DFT results

| Formula | Space group | System | Theory | Remark | Calculated E<sub>g</sub> [eV] |
|---|---|---|---|---|---|
| H8 Sn1 Sr2 | C2/m, no. 12 | under biaxial strain of -2% in the (001) plane | DD-r²SCANH | - | 4.19 |
| BaMn2Ge2 | I4/mmm | spins alternating (001) planes | DFT-PBEsol | - | 0.00 |
| Ga2F3 | C2/m | at 16 GPa | PBEsol0 | - | 3.03 |
| Co1 Cu1 Ir1 Ti1 | F-43m, no. 216 | - | DFT (LDA) | - | 0.00 |
| AlBrI2 | P-1 | at 4 GPa | evGW@r²SCAN | - | 4.86 |
| Ge2 Nb1 Sc2 Ti1 | P-4m2, no. 115 | under biaxial strain of +3% in the (001) plane | hybrid DFT (HSE06) | - | 0.00 |
| As1 Au3 Ba2 Sn4 | P-4m2, no. 115 | - | HISS | - | 0.00 |
| MgNbPt2 | P4/mmm | - | hybrid DFT (HSE06) | - | 0.00 |
| Hf2 Se3 | C2/m, no. 12 | constrained to the Hf<sub>2</sub>S<sub>3</sub> lattice | HSE12 | - | 0.00 |
| Cd1 Mg2 O4 Zn1 | C2/m, no. 12 | - | MS2 | - | 2.10 |
| Al2 Cd1 Mn1 | I4/mmm, no. 139 | constrained to the MnGaAl<sub>2</sub> lattice | hybrid DFT (HSE06) | - | 0.00 |
| Ca1 O3 Zn2 | Immm, no. 71 | - | hybrid DFT (HSE06) | - | 2.95 |
| Si1 Sn7 | P-4m2, no. 115 | - | hybrid DFT (HSE06) | - | 0.00 |
| Mg2 O7 Sr1 Ti2 | Cm, no. 8 | Cm ordering, 50% unlike pairs | hybrid DFT (HSE06) | - | 2.55 |
| Cr1 Cu2 Se4 | I-42m, no. 121 | uniaxial [001] strain of +2%, laterally clamped | optB88-vdW | doubtful: the gap is so narrow that the bands may be crossed or inverted | 0.09 |
| Fe3 Mn1 Ni12 | P4/mmm, no. 123 | - | HISS | - | 0.00 |
| In3 Te4 | R-3m, no. 166 | - | r²SCAN+D3(BJ) | - | 0.00 |
| C<sub>16</sub>H<sub>22</sub>Br<sub>6</sub>F<sub>2</sub>As<sub>2</sub>Sn | P-1, no. 2 | - | HSE06+D3(BJ) | - | 3.06 |
| C20H16Br4FeS8Se8 | P-1 | +1% uniaxial strain along [010], other dimensions held | HSE06+D3(BJ) | - | 0.00 |
| Ge1 Mg1 Se3 Zn1 | P3m1, no. 156 | constrained to the MgSnZnSe<sub>3</sub> lattice | DFT (r2SCAN) | - | 0.40 |
| O8 S2 Zr1 | C2/m, no. 12 | - | DD-PBE0 | - | 6.59 |
| Co4 Ge1 Ru4 Si3 | Pm, no. 6 | - | DFT-PBEsol | - | 0.00 |
| Mo2 Ni1 Pt1 | Pmm2, no. 25 | - | hybrid DFT (HSE06) | - | 0.00 |
| Lu2 Se1 Si1 | R-3m, no. 166 | - | HSEsol+SOC | - | 0.00 |
| aluminum diboride (AlB<sub>2</sub>) | P6/mmm, no. 191 | [1-100] axis strained uniaxially by +2% | DFT (r2SCAN) | - | 0.00 |
| Al1 Ga1 Se2 | Cm, no. 8 | - | rVV10 | - | 0.86 |
| Pd1 Si1 Zr1 | P6<sub>3</sub>mc, no. 186 | - | hybrid DFT (HSE06) | - | 0.00 |
| Ba1 La1 P1 Se1 | R3m, no. 160 | constrained to the SrLaPSe lattice | DD-RSH-CAM | - | 1.39 |
| In4Al2Sb3As3 | P-4m2 | +2.4% biaxial strain in the (001) plane | M08-HX | - | 2.47 |
| Ag5 V1 Zn4 | P4/mmm, no. 123 | - | HSEsol | - | 0.00 |
| Al6 Hf1 Zn2 Zr3 | R3m, no. 160 | - | DFT (r2SCAN) | - | 0.00 |
| Al3 Ba1 H3 Ra2 Si3 | R3, no. 146 | - | WC | - | 0.80 |